Calculated properties

Task: estimate the PBEsol + Kubo-Greenwood result for H randomly substituted for N in TaN (Fm-3m) (c = 5.8/100 per lattice site, or 12% relative to N sites only, static ions, directional average) (remark: not checked against measurements; may be somewhat high, as the method gives the perfect crystal a resistivity too; the perfect host distorts too; part may come from the host's own distortion).
Answer: electrical resistivity in the T → 0 limit 82.7 μΩ cm and residual resistivity per unit defect concentration 14 μΩ cm per % of sites

Q: What does PBEsol + Kubo-Greenwood give for Li randomly substituted for Al in LiAl (Fd-3m) (c = 6.2/100 per lattice site, or 12% relative to Al sites only, static ions, directional average) (remark: not checked against measurements; over 15% unsure, as the sampled cells differ)?
A: The electrical resistivity in the T → 0 limit is 67.2 μΩ cm and the residual resistivity per unit defect concentration is 11 μΩ cm per % of sites.

Task: estimate the r2SCAN + Kubo-Greenwood on PBEsol geometries result for randomly placed interstitial O atoms in Ir (Fm-3m) (12.0 per 100 lattice sites, atoms at rest, averaged over directions) (remark: not checked against measurements).
Answer: electrical resistivity in the T → 0 limit 60.7 μΩ cm and residual resistivity per unit defect concentration 5.1 μΩ cm per % of sites

Q: What does r2SCAN + Kubo-Greenwood on PBEsol geometries give for site-exchange disorder in TiSi₂ (Cmcm) (long-range order parameter S = 0.91, with 1 fully ordered and 0 fully disordered, static lattice, directionally averaged) (remark: not checked against measurements)?
A: The electrical resistivity in the T → 0 limit is 133 μΩ cm.

Q: What does PBEsol + Kubo-Greenwood give for amorphous Cu80P20 (melt-quenched, atoms at rest) (remark: the same calculation in r2SCAN missed its lab check on glasses; a learned potential made the glass)?
A: The resistivity at 0 K is 141 μΩ cm.

Q: What does PBEsol + Kubo-Greenwood give for Al randomly substituted for Ni in Ni₅Al₃ (Cmmm) (c = 6.2/100 per lattice site, or 10% relative to Ni sites only, static ions, directional average) (remark: not checked against measurements; may be somewhat high, as the method gives the perfect crystal a resistivity too)?
A: The electrical resistivity in the T → 0 limit is 43.6 μΩ cm and the residual resistivity per unit defect concentration is 7.0 μΩ cm per % of sites.

Q: What does r2SCAN + Kubo-Greenwood on PBEsol geometries give for randomly distributed Ru vacancies in Ru₂Al₃ (I4/mmm) (c = 6.0/100 per lattice site, or 15% relative to Ru sites only, static ions, directional average) (remark: not checked against measurements)?
A: The electrical resistivity in the T → 0 limit is 117 μΩ cm and the residual resistivity per unit defect concentration is 20 μΩ cm per % of sites.

Task: estimate the PBEsol + Kubo-Greenwood result for randomly distributed Al vacancies in Mo₃Al (Pm-3n) (c = 3.1/100 per lattice site, or 12% relative to Al sites only, static ions, directional average) (remark: not checked against measurements; the extrapolation to zero broadening is over 20% unsure; may be somewhat high, as the method gives the perfect crystal a resistivity too).
Answer: electrical resistivity in the T → 0 limit 23.0 μΩ cm and residual resistivity per unit defect concentration 7.4 μΩ cm per % of sites

Task: estimate the PBEsol + Kubo-Greenwood result for a-Mo₆₅O₃₅ (rapidly cooled from the melt, vibrations excluded) (remark: the same calculation in r2SCAN missed its lab check on glasses; a learned potential made the glass).
Answer: resistivity at 0 K 208 μΩ cm

Q: What does LDA + Kubo-Greenwood on PBEsol geometries give for a-Al₃Zr (rapidly cooled from the melt, vibrations excluded) (remark: the same calculation in r2SCAN missed its lab check on glasses; a learned potential made the glass)?
A: The resistivity at 0 K is 161 μΩ cm.

Q: What does r2SCAN + Kubo-Greenwood on PBEsol geometries give for Co randomly substituted for Al in CoAl (Pm-3m) (defects on 6.1 out of 100 sites in the crystal or 12% of aluminum positions, ferromagnetic start, no atomic motion, orientational average, majority and minority spins conducting in parallel) (remark: not checked against measurements; spin mixing could raise it; this functional tends to overestimate metals' moments)?
A: The electrical resistivity in the T → 0 limit is 89.6 μΩ cm and the residual resistivity per unit defect concentration is 15 μΩ cm per % of sites.

Q: What does LDA + Kubo-Greenwood on PBEsol geometries give for a-Al₃Lu (rapidly cooled from the melt, vibrations excluded) (remark: the same calculation in r2SCAN missed its lab check on glasses; a learned potential made the glass)?
A: The resistivity at 0 K is 106 μΩ cm.

Task: estimate the PBEsol + Kubo-Greenwood result for Al randomly substituted for Cu in Cu (Fm-3m) (mean over directions with stationary atoms, 12.0 defects for every 100 sites of the host lattice) (remark: not checked against measurements).
Answer: electrical resistivity in the T → 0 limit 8.8 μΩ cm and residual resistivity per unit defect concentration 0.73 μΩ cm per % of sites

Task: estimate the r2SCAN + Kubo-Greenwood on PBEsol geometries result for randomly distributed Ni vacancies in Ni₂Si (Pnma) (c = 6.2/100 per lattice site, or 9% relative to Ni sites only, static ions, directional average) (remark: not checked against measurements).
Answer: electrical resistivity in the T → 0 limit 58.5 μΩ cm and residual resistivity per unit defect concentration 9.4 μΩ cm per % of sites

Task: estimate the LDA + Kubo-Greenwood on PBEsol geometries result for randomly distributed Al vacancies in PdAl (P2₁3) (c = 6.2/100 per lattice site, or 12% relative to Al sites only, static ions, directional average) (remark: not checked against measurements).
Answer: electrical resistivity in the T → 0 limit 66.1 μΩ cm and residual resistivity per unit defect concentration 11 μΩ cm per % of sites

Q: What does r2SCAN + Kubo-Greenwood on PBEsol geometries give for Al randomly substituted for Ti in Ti (P6₃/mmc) (mean over directions with stationary atoms, 12.0 defects for every 100 sites of the host lattice) (remark: not checked against measurements)?
A: The electrical resistivity in the T → 0 limit is 140 μΩ cm and the residual resistivity per unit defect concentration is 12 μΩ cm per % of sites.